Calculations on Co5IrTi6 (space group Immm) (uniaxial strain ε = +2% along [010]) with PBEsol yield a magnetic moment of 0.38 μB/atom. With r2SCAN+D3(BJ), we obtain for Br4C (space group I-42m) an electron effective mass of 1.23 m_e.